Computed values

Al3 Ga5 N4 P4 (#6), neutral vacancy on the P sublattice (site 3 of 4), 32 atoms per supercell, pure elements as reference; PBEsol; formation energy: 1.82 eV
Al4 In1 Sr2 Zn3 (#115), neutral In on the Al site (site 2 of 3), 30 atoms per supercell, pure elements as reference; r²SCAN+D3(BJ); formation energy: -0.15 eV
Mg3 N8 Si3 Y2 (#6), neutral H interstitial, 32 atoms per supercell, pure elements as reference; LDA (remark: doubtful: it includes the strain energy of another functional's geometry); formation energy: 0.16 eV
Ag1 Au1 Te4 (#13), neutral vacancy on the Te sublattice (4-fold site), 24 atoms per supercell, pure elements as reference; PBEsol; formation energy: 1.21 eV